Simulation summary

When an O atom (bonded to 3 In at 2.04 to 2.12 Å) in amorphous In-Zn oxide (In:Zn = 5:1) (defect-free, quenched sample 5) is calculated with LAK on r2SCAN geometries (remark: such values missed their lab check; a learned potential made the glass; the sign means little, as η is near 1), the NQCC C_Q for ¹⁷O is -4.36 MHz.